- C24H24MnN2O8 in P-1, #2: r²SCAN+rVV10 a-axis hole mass mh,a 9.9 m_e
- ScSiTe3 in P-31m, #162: r²SCAN+rVV10 effective mass of holes in the a–b plane 0.32 m_e, effective mass of holes in the c direction 3.1 m_e